DFT results

Task: estimate the r2SCAN meta-GGA result for Fe2PdAl3 [C2/m].
Answer: bulk elastic modulus 141 GPa

Q: What does r²SCAN+U+rVV10 give for F$_{2}$Ni$_{14}$O$_{13}$ [Immm, orthorhombic]?
A: The E$_{f}$ is -1.31 eV atom⁻¹.

Q: What does r2SCAN meta-GGA give for Cu$_{2}$GeSe$_{2}$Te [Imm2, orthorhombic]?
A: The E$_{f}$ is -0.23 eV atom⁻¹.

Q: What does r²SCAN+U give for FeO$_{3}$Rh [P6$_{3}$/mmc, hexagonal]?
A: The E(trial's own order) − E(lowest order found, collinear or not) is 17.9 meV per magnetic atom, the energy gain of noncollinear order at fixed geometry is 22.4 meV per magnetic atom, the spin-spin angle θ$_{ij}$ of the nearest noncollinear pair is 120 deg, the noncollinear stabilization energy relative to the most stable collinear configuration is 17.9 meV per magnetic atom, the stabilisation energy of non-coplanar magnetic order with respect to the lowest-energy planar or collinear order is 0.0 meV per magnetic atom and the stabilization energy of the lowest collinear or noncollinear state relative to the ferromagnet is 282 meV per magnetic atom.